Simulation summary

- amorphous HfO<sub>2</sub> with 6.7×10¹⁴ OH/cm², reaction SiMe3(OMe) → SiMe3* + OMe* (with further changes of bonds; SiMe3(OMe) = methoxytrimethylsilane), surface cell area 1.19 nm², p = 10 Pa: transition-state theory on HSE06-D3(BJ)//r2SCAN+rVV10 (remark: r2SCAN+rVV10 missed its lab check on sticking probabilities; a lower path may exist; one patch of a glass that a learned potential made; with estimated vibrations) log10 of the rate constant from the adsorbed state in s⁻¹ at 250 °C -2.4
- bare (110) face of tungsten, reaction HfCl4 → HfCl3* + Cl* at a full inhibitor layer of pyrrole (bound by pyrrole → C4H4N* + ½ H2; 4.7 per nm²), surface cell area 1.48 nm², p = 10 Pa: transition-state theory on rev-vdW-DF2//r2SCAN+rVV10 (remark: not checked against measurements; with estimated vibrations) log10 of the rate constant from the adsorbed state in s⁻¹ at 250 °C -1.9
- bare (0001) face of cobalt, reaction Hf(NMe2)4 → Hf(NMe2)3* + NMe2* (Hf(NMe2)4 = tetrakis(dimethylamido)hafnium) at a full inhibitor layer of 3-hexyne (bound by hexyne → C6H9* + ½ H2; 3.4 per nm²), less one molecule per cell,, surface cell area 1.47 nm², p = 10 Pa: transition-state theory on optB88-vdW//r2SCAN+rVV10 (remark: not checked against measurements; from a constrained structure, not a true saddle; with estimated vibrations) log10 of the rate constant from the adsorbed state in s⁻¹ at 250 °C -12.0
- amorphous Si3N4 with 4.3 NH2 and 4.3 NH per nm², reaction [CH3O3S]* + HfCp(NMe2)3 → NMe2* + [CH3O3S]Hf(C5H5)(NMe2)2 (HfCp(NMe2)3 = (cyclopentadienyl)tris(dimethylamido)hafnium) at a full inhibitor layer of methanesulfonic acid (bound by MeSO3H + NH2* → CH3SO3* + NH3; 3.4 per nm²), less one molecule per cell,, 1.16 nm² cell, gas at 10 Pa: transition-state theory on HSE06-D3(BJ)//r2SCAN+rVV10 (remark: not checked against measurements; a higher saddle may lie on the way; an unconfirmed saddle; its edge-sharing tetrahedra may be unusually reactive; one patch of a glass that a learned potential made; the slab has a lower form; with estimated vibrations) log10 of the rate constant from the adsorbed state in s⁻¹ at 250 °C -21.1
- SiO<sub>2</sub> (amorphous, dried, strained exposed Si, 1.4 free OH/nm²), reaction O-H* + PCl3 → O-PCl2* + HCl, surface cell area 1.45 nm², p = 10 Pa: transition-state theory on ωB97M-V//r2SCAN+rVV10 (remark: r2SCAN+rVV10 missed its lab check on sticking probabilities; one patch of a glass that a learned potential made; the slab has a lower form; with estimated vibrations) log10 of the rate constant from the adsorbed state in s⁻¹ at 250 °C -3.2
- bare (110) face of molybdenum, reaction [C4H9O3P]H* + MoO2Cl2 → [C4H9O3P]MoO2Cl* + HCl at a full inhibitor layer of butylphosphonic acid (bound by BuPO3H2 → PC4H10O3* + ½ H2; 5.9 per nm²), less one molecule per cell,, surface cell area 1.54 nm², p = 10 Pa: transition-state theory on optB88-vdW//r2SCAN+rVV10 (remark: not checked against measurements; from a constrained structure, not a true saddle; the adsorbed precursor is ionized, so this holds only at about one per cell; the reference layer relaxed to a lower form; with estimated vibrations) log10 of the rate constant from the adsorbed state in s⁻¹ at 400 °C -5.8
- amorphous Al<sub>2</sub>O<sub>3</sub> with 7.2×10¹⁴ OH/cm², reaction O-H* + Hf(NMe2)4 → O-Hf(NMe2)3* + HNMe2 (Hf(NMe2)4 = tetrakis(dimethylamido)hafnium) at a full inhibitor layer of butylphosphonic acid (bound by BuPO3H2 + OH* → PC4H10O3* + H2O; 5.4 per nm²), less one molecule per cell,, surface cell area 1.11 nm², p = 10 Pa: transition-state theory on rev-vdW-DF2//r2SCAN+rVV10 (remark: not checked against measurements; from a constrained structure, not a true saddle; one patch of a glass that a learned potential made; the reference layer relaxed to a lower form; the slab has a lower form; with estimated vibrations) log10 of the rate constant from the adsorbed state in s⁻¹ at 250 °C -49.9
- bare (0001) face of ruthenium, reaction [C5H7N2]* + Ru(tmm)(CO)3 → [C5H7N2]Ru(tmm)(CO)2* + CO (Ru(tmm)(CO)3 = tricarbonyl(trimethylenemethane)ruthenium) at a full inhibitor layer of 1,3-dimethylimidazol-2-ylidene (bound by IMe → C5H7N2* + ½ H2; 3.8 per nm²), less one molecule per cell,, surface cell area 1.57 nm², p = 10 Pa: transition-state theory on rev-vdW-DF2//r2SCAN+rVV10 (remark: not checked against measurements; from a constrained structure, not a true saddle; the top may be a constrained point on the way into the layer; with estimated vibrations) log10 of the rate constant from the adsorbed state in s⁻¹ at 250 °C -4.7
- silicon (100) surface, 2×1 dimer reconstruction, with one hydrogen atom on each dimer atom, reaction Si-H* + HfCp(NMe2)3 → Si-NMe2* + HfH(C5H5)(NMe2)2 (HfCp(NMe2)3 = (cyclopentadienyl)tris(dimethylamido)hafnium), surface cell area 1.18 nm², p = 10 Pa: transition-state theory on optB88-vdW//r2SCAN+rVV10 (remark: r2SCAN+rVV10 missed its lab check on sticking probabilities; a lower path may exist; with estimated vibrations) log10 of the rate constant from the adsorbed state in s⁻¹ at 250 °C 1.6
- bare TiN(100), reaction [C2H6N]* + Ru(EtCp)(dmpd) → dmpd* + [C2H6N]Ru(EtCp)* (Ru(EtCp)(dmpd) = (2,4-dimethylpentadienyl)(ethylcyclopentadienyl)ruthenium) at a full inhibitor layer of bis(dimethylamino)dimethylsilane (bound by SiMe2(NMe2)2 → SiC4H12N* + C2H6N*; 1.1 per nm²), less one molecule per cell,, 1.78 nm² cell, gas at 10 Pa: transition-state theory on optB88-vdW//r2SCAN+rVV10 (remark: not checked against measurements; a structure isn't fully relaxed; from a constrained structure, not a true saddle; its electronic state is in doubt; with estimated vibrations) log10 of the rate constant from the adsorbed state in s⁻¹ at 250 °C -24.6
- bare NiAl(110) slab, reaction [C6H6N]* + Hf(NMe2)4 → NMe2* + [C6H6N]Hf(NMe2)3 (Hf(NMe2)4 = tetrakis(dimethylamido)hafnium) at a full inhibitor layer of aniline (bound by aniline → C6H6N* + ½ H2; 4.3 per nm²), surface cell area 0.92 nm², p = 10 Pa: transition-state theory on rev-vdW-DF2//r2SCAN+rVV10 (remark: not checked against measurements; an inhibitor lifts off the surface, over an unknown barrier; from a constrained structure, not a true saddle; its electronic state is in doubt; with estimated vibrations) log10 of the rate constant from the adsorbed state in s⁻¹ at 250 °C -36.4
- hydroxylated ZrO<sub>2</sub>(-111) in the monoclinic phase, with 4.5 bridging OH/nm², reaction HfCp2Me2 → Hf(C5H5)2Me* + Me* (HfCp2Me2 = bis(cyclopentadienyl)dimethylhafnium), surface cell area 1.33 nm², p = 10 Pa: transition-state theory on ωB97M-V//r2SCAN+rVV10 (remark: r2SCAN+rVV10 missed its lab check on sticking probabilities; a lower path may exist; includes a rearrangement of the surface; with estimated vibrations) log10 of the rate constant from the adsorbed state in s⁻¹ at 250 °C 7.0